crystal; space group; method; volume [Å³/atom]
tetragonal Fr2CdH4; No. 139; DFT-HSE06; 21.8